With GGA-PBEsol, we obtain for cubic TiNi4Au (space group F-43m) (at a pressure of 10 GPa) an electronic density of states near the Fermi level (within about 0.2 eV) of 0.611 states/eV per atom. Calculations on rhombohedral CsIrF6 (space group R-3m) (-0.75% uniaxial deformation along [0001]) with GGA-PBEsol (remark: doubtful: the average over energy may be far from the value at the Fermi level itself, and can even change the other way) yield an electronic density of states near the Fermi level (within about 0.2 eV) of 0.968 states/eV per atom. With HSE, we obtain for orthorhombic Al2Ge3 (space group Fmmm) an electronic density of states near the Fermi level (within about 0.2 eV) of 0.368 states/eV per atom. With vdW-DF-C09, we obtain for orthorhombic PdSn4 (space group Ccce) (ε = +3% along [100], all other strain components zero) (remark: doubtful) an electronic density of states near the Fermi level (within about 0.2 eV) of 0.433 states/eV per atom. With r2SCAN+D3(BJ), we obtain for tetragonal BaSr2Ca3 (space group P4/mmm) (under biaxial strain of -2% in the (100) plane) an electronic density of states near the Fermi level (within about 0.2 eV) of 1.350 states/eV per atom, an E_strained − E_unstrained of -0.268 meV per atom and a mean in-plane stress σ_∥ (positive = tensile) of -0.020 GPa. With MS-PBEl, we obtain for cubic CrIr7 (space group Fm-3m) an electronic density of states near the Fermi level (within about 0.2 eV) of 0.773 states/eV per atom, a spin polarization near E_F of 17.16 % and a largest local spin magnetic moment μ_spin of 2.363 μ_B. Calculations on cubic Ti3Te (space group Pm-3n) (+1% uniaxial deformation along [001]) with GGA-PBEsol yield an electronic density of states near the Fermi level (within about 0.2 eV) of 1.488 states/eV per atom, an E_strained − E_unstrained of 1.047 meV per atom and a longitudinal stress in uniaxial tension (+) or compression (−) of 1.768 GPa. With MGGAC, we obtain for 1T-titanium diselenide an electronic density of states near the Fermi level (within about 0.2 eV) of 0.136 states/eV per atom.